When the band of the rock of SiH2 bonded to Ge and Si (mixed with the rock of SiH3 bonded to Si; one mode per cell) at the reacting site after the step Si2H6(g) → Si2H5* + H* (at two bonded surface atoms (bare Si and bare Ge)) on otherwise hydrogen-terminated Si(110) surface (in-plane cell area of 1.3 nm²) is calculated with rev-vdW-DF2 (remark: not checked against measurements; the product may have lower forms; less sure, as it couples to atoms that were held), the IR intensity per cell with the field normal to the surface is 0.5 km/mol.
We ran GGA-PBEsol on the band of the O-H stretch of hydrogen-bonded OH bonded to Si (one mode per cell) at the reacting site after the step O-H* + O-HfBr3* → (O)2HfBr2* + HBr (earlier: HfBr4 binds at O-H and loses Br as HBr) on a-SiO2 terminated by OH at an areal density of 4.1 nm⁻² (in-plane cell area of 1.5 nm²) (remark: not checked against measurements; one small patch, and a learned potential made the glass; the product may have lower forms) and found that its IR intensity per cell with the field normal to the surface is 1.9 km/mol.
When the band of the C-C stretch of CH bonded to two C and Co (the lower in wavenumber of 2 such; one mode per cell) at the reacting site after the step CoCp(CO)2 → Co(C5H5)(CO)* + CO* on bare Ir(111) (1.0 nm² cell) is calculated with rev-vdW-DF2 (remark: not checked against measurements; the product may have lower forms), the IR intensity per cell with the field normal to the surface is 0.1 km/mol.
When the band of the rock of NH2 bonded to Hf (one mode per cell) at the reacting site after the step N-HfCl2(NH2)* + NH3 → N-HfCl(NH2)2* + HCl (earlier: HfCl4 binds at N-H and loses Cl as HCl, then NH3 replaces the grafted group's Cl with NH2, releasing HCl) on β-Si3N4(0001) surface terminated with 6.0 NH2 and 6.0 NH per nm² (in-plane cell area of 1.5 nm²) is calculated with GGA-PBEsol (remark: not checked against measurements; the product may have lower forms; less sure, as it couples to atoms that were held), the IR intensity per cell with the field normal to the surface is 2.0 km/mol.